clean Si(001)-(2×1) surface, band of the Si-H stretch of SiH bonded to C and two Si (one mode per cell) at the reacting site after the step SiH2Cl2(g) → SiHCl2* + H* (at the two atoms of one dimer (bare Si and bare C)), lateral cell size 2.4 nm² by PBEsol (remark: the product may have lower forms) -> mean length of the bonds involved in the stretch 1.506 Å